Crystal, Functional, E_bind(SO2) [kJ/mol], E_bind(CO2) [kJ/mol], Maximum free sphere diameter D_f [Å], Porosity [%]
Ni(aminopyrazine)[Pt(CN)4], PBE-D4, 74.9, 40.7, 3.9, 48.3